First-principles data

Crystal; Symmetry; Case; Functional; Remark; Result; measured
Pb₄SnS₄Te; Cm; -; HSE06; -; "calculated largest spacing between adjacent energy levels near the Fermi level 0.561 eV; calculated E_gap (HOMO-LUMO) 0.561 eV"; -
Al₂PAs; P3m1; -; HSE06@PBE; -; calculated E_g^dir 2.621 eV; -
Zn₃S₂Se; P3m1; (11-20) facet, t_film = 3.9 Å; PBE+D3(BJ); -; ionisation energy 5.9 eV; -
ZrO2; P42/nmc; (100) surface, 3.6 Å film; PBEsol; -; E_surf 0.9 J/m2; ZrO2 (tetragonal, P42/nmc): mean surface energy = 0.9 J/m² (nanostructure, surface enthalpy, nanocrystalline samples, area from XRD crystallite size, oxide melt solution calorimetry)
Fe2S3; R-3c; (0001) surface, 11.7 Å film; PBE; doubtful; calculated band gap 0.0 eV; -
Cd6ZnS7; R3; -; PBEsol; -; "unit-cell parameter a 10.78 Å; unit-cell edge length c 9.985 Å"; -
CoNiSi₄; C2/m; (1 0 0) facet, t_film = 12.3 Å; PBEsol; -; "average distance from each atom to its closest neighbor 2.286 Å; extent of the slab's atomic coordinates along the surface normal 10.62 Å; minimum nearest-neighbour distance 2.252 Å"; -
In2GaP2As; Imm2; (010) surface, 6.1 Å film; LDA; -; E_surf 0.9 J/m2; -
NiP₂O₆; C2/c; -; LDA; -; calculated E_gap (HOMO-LUMO) 1.025 eV; -
gamma-TiCu; P4/nmm; (1 0 0) facet, t_film = 9.4 Å; LDA; -; E_surf 2.7 J/m2; -
TaNbN; P4/nmm; (1 0 0) facet, t_film = 6.2 Å; PBE; -; work function Φ 3.6 eV; -
TaW₂C₃; Pm; -; r²SCAN; -; "unit-cell parameter a 2.958 Å; unit-cell parameter b 2.851 Å; unit-cell edge length c 7.827 Å; D_calc 14.98 g/cm³; average distance from each atom to its closest neighbor 2.208 Å; average nearest-neighbor distance around C (CN = 6) 2.225 Å"; -